Within GGA-PBEsol, beta-Si3N4 (under biaxial strain of +2% in the (10-10) plane, other dimensions fixed) (remark: doubtful) is found to have an E(ε) − E(0) of 14.49 meV atom⁻¹.
Within rigid-ion Morse (force field), Mg2ZnO3 (space group C2/m) (-2% equibiaxial strain in (010)) is found to have an E(ε) − E(0) of 8.624 meV atom⁻¹ and an avg. in-plane stress (+ = tension) of -7.579 GPa.
Within MACE-MPA-0 (machine-learned potential), Ta2IrCo5 (space group Amm2) (-2.4% equibiaxial strain in (010)) is found to have an E(ε) − E(0) of 18.31 meV atom⁻¹ and an avg. in-plane stress (+ = tension) of -9.400 GPa.
Within LDA, MgPbBi2 (space group P4/mmm) (+2.4% biaxial strain in the (001) plane, other dimensions held) (remark: doubtful) is found to have an E(ε) − E(0) of 10.19 meV atom⁻¹.
A freestanding sheet of MoSe2 (+0.5% in-plane biaxial strain) was studied in GFN1-xTB (tight binding), where its E(ε) − E(0) equals 0.485 meV atom⁻¹ and its avg. in-plane σ2D (tension > 0) equals 0.468 N/m.
ScIn3O6 (space group R3) (+3% equibiaxial strain in (0001)) was studied in WC, where its E(ε) − E(0) equals 21.73 meV atom⁻¹ and its avg. in-plane stress (+ = tension) equals 8.964 GPa.
AgCuNiSn (space group F-43m) (+0.5% equibiaxial strain in (001)) was studied in PET-MAD-S 1.6 (machine-learned potential), where its E(ε) − E(0) equals 0.050 meV atom⁻¹ and its avg. in-plane stress (+ = tension) equals 0.154 GPa.
Within MACE-MPA-0 (machine-learned potential), Cd2Zn2S3Se (space group P3m1) (+1% equibiaxial strain in (0001)) is found to have an E(ε) − E(0) of 1.420 meV atom⁻¹ and an avg. in-plane stress (+ = tension) of 0.934 GPa.
Within Buckingham (force field), rutile (TiO2) (uniaxial [110] strain of +1.5%) is found to have an E(ε) − E(0) of 3.088 meV atom⁻¹ and a tension-positive uniaxial stress of 6.415 GPa.
CeNO4 (space group Cmcm) (uniaxial [100] strain of -1.5%) was studied in MACE-MPA-0 (machine-learned potential), where its E(ε) − E(0) equals 0.467 meV atom⁻¹ and its tension-positive uniaxial stress equals -0.639 GPa.
paraelectric LiNbO3 (space group R-3c) (-1% biaxial strain in the (0001) plane) was studied in PET-MAD-S 1.6 (machine-learned potential), where its E(ε) − E(0) equals 1.858 meV atom⁻¹ and its avg. in-plane stress (+ = tension) equals -2.862 GPa.
KO3Cl (space group Pnma) (shear strain of +2.25% between the [001] and [100] directions) was studied in GGA-PBE, where its E(ε) − E(0) equals 0.182 meV atom⁻¹ and its shear stress component equals 0.142 GPa.
CuPt-ordered Ga2PAs (uniaxial [11-20] strain of +1.5%, laterally clamped) was studied in GFN1-xTB (tight binding), where its E(ε) − E(0) equals 1.679 meV atom⁻¹ and its tension-positive uniaxial stress equals 1.579 GPa.
Within PET-OMAD-S (machine-learned potential), CoPdSbAs (space group Pmm2) (+2.4% equibiaxial strain in (001)) is found to have an E(ε) − E(0) of 8.609 meV atom⁻¹ and an avg. in-plane stress (+ = tension) of 3.351 GPa.
A freestanding sheet of SnSSe (+1.6% in-plane biaxial strain) was studied in PBE+rVV10L, where its E(ε) − E(0) equals 5.164 meV atom⁻¹ and its avg. in-plane σ2D (tension > 0) equals 1.236 N/m.
Sr2TiSnO6 (space group P4mm) (+1.5% equibiaxial strain in (001)) was studied in MACE-MPA-0 (machine-learned potential), where its E(ε) − E(0) equals 5.389 meV atom⁻¹ and its avg. in-plane stress (+ = tension) equals 4.250 GPa.
Within MACE-MPA-0 (machine-learned potential), La3Ti2N3O4 (space group I-4m2) (uniaxial [110] strain of -2%) is found to have an E(ε) − E(0) of 4.027 meV atom⁻¹ and a tension-positive uniaxial stress of -4.800 GPa.
AlBN2 (space group R3m) (+1% equibiaxial strain in (0001)) was studied in GGA-PBEsol, where its E(ε) − E(0) equals 2.768 meV atom⁻¹ and its avg. in-plane stress (+ = tension) equals 5.544 GPa.
Ba2ZnS3 (space group Pnma) (-1.5% equibiaxial strain in (001)) was studied in PET-OMat-S (machine-learned potential), where its E(ε) − E(0) equals 3.069 meV atom⁻¹ and its avg. in-plane stress (+ = tension) equals -1.221 GPa.
Within GGA-PBEsol, AlTiNbO6 (space group P4_2nm) (uniaxial [110] strain of +3%, laterally clamped) is found to have an E(ε) − E(0) of 11.52 meV atom⁻¹ and a tension-positive uniaxial stress of 11.98 GPa.
Within SevenNet-0 (machine-learned potential), wurtzite AlSb (space group P6_3mc) (shear strain of +2.25% between the [11-20] and [0001] directions) is found to have an E(ε) − E(0) of 0.774 meV atom⁻¹ and a shear stress component of 0.364 GPa.
TiNb2Mo5 (space group Cm) (under biaxial strain of -2.4% in the (001) plane, other dimensions fixed) was studied in MACE-MPA-0 (machine-learned potential), where its E(ε) − E(0) equals 37.58 meV atom⁻¹ and its avg. in-plane stress (+ = tension) equals -16.32 GPa.
Mg2CdPI2Cl (space group P4/mmm) (uniaxial [001] strain of +2%, laterally clamped) was studied in PET-OMAD-S (machine-learned potential), where its E(ε) − E(0) equals 3.064 meV atom⁻¹ and its tension-positive uniaxial stress equals 1.788 GPa.
HgGaSn2O6 (space group R3) (+1% biaxial strain in the (0001) plane) was studied in CHGNet 0.3.0 (machine-learned potential), where its E(ε) − E(0) equals 1.668 meV atom⁻¹ and its avg. in-plane stress (+ = tension) equals 2.127 GPa.
Within MACE-MPA-0 (machine-learned potential), Lu2TaNbO8 (space group P2) (-2.4% equibiaxial strain in (010)) is found to have an E(ε) − E(0) of 13.50 meV atom⁻¹ and an avg. in-plane stress (+ = tension) of -7.285 GPa.
SrCu2O2 (space group I4_1/amd) (+1% equibiaxial strain in (001)) was studied in rigid-ion Morse (force field) (remark: doubtful: it relaxed to a cell whose proportions differ from the given one's by over 8%), where its E(ε) − E(0) equals 0.785 meV atom⁻¹ and its avg. in-plane stress (+ = tension) equals 0.896 GPa.
TiSn3S4Se4 (space group P3m1) (+1.5% equibiaxial strain in (0001)) was studied in PBE+D3(BJ), where its E(ε) − E(0) equals 4.136 meV atom⁻¹ and its avg. in-plane stress (+ = tension) equals 1.914 GPa.
AuSbV2O7 (space group C2) (under biaxial strain of +3% in the (001) plane, other dimensions fixed) was studied in GGA-PBEsol, where its E(ε) − E(0) equals 4.900 meV atom⁻¹ and its avg. in-plane stress (+ = tension) equals 2.016 GPa.
Within GGA-PBE, Mg3SbBi (space group P3m1) (-1.6% equibiaxial strain in (0001)) is found to have an E(ε) − E(0) of 3.665 meV atom⁻¹ and an avg. in-plane stress (+ = tension) of -1.499 GPa.
Ba4OBr6 (space group P63mc) (-0.75% uniaxial strain along [0001]) was studied in PET-OMat-S (machine-learned potential), where its E(ε) − E(0) equals 0.165 meV atom⁻¹ and its tension-positive uniaxial stress equals -0.201 GPa.
Hf2Ta3C5 (space group R-3m) (-1% biaxial strain in the (0001) plane) was studied in SevenNet-l3i5 (machine-learned potential), where its E(ε) − E(0) equals 3.706 meV atom⁻¹ and its avg. in-plane stress (+ = tension) equals -5.113 GPa.
Within GGA-PBEsol, PdGeO2 (space group R-3m) (-2.4% equibiaxial strain in (0001)) (remark: doubtful) is found to have an E(ε) − E(0) of 8.360 meV atom⁻¹.